Simulation summary

Crystal & Symmetry & Method & Absolute difference in energy between parallel spins and the best other order by the RPA [meV per magnetic atom] \\
\hline
Nb2Ni4O9 & Pbcn & derived from the RPA on the spins' coupling (on r²SCAN+U's orbitals) & 16 \\
inverse spinel Fe2CoO4 & Imma & derived from the RPA on the spins' coupling (on r²SCAN+U's orbitals) & 204 \\
Cs7Co7O16 & P-43m & derived from the RPA on the spins' coupling (on r²SCAN+U's orbitals) & 344 \\